amorphous InGaZnO4, O atom (bonded to 3 In and 1 Zn; 3.51 Å from the defect) at an O vacancy (charge 0; the missing O was bonded to 2 In and 1 Zn; nearest metals In at 1.8 Å, In at 1.8 Å, Zn at 2.9 Å, Zn at 3.4 Å and Ga at 3.6 Å)
functional: LAK on r2SCAN geometries
remark: such values missed their lab check; a learned potential made the glass
¹⁷O QCC (C_Q): 0.95 MHz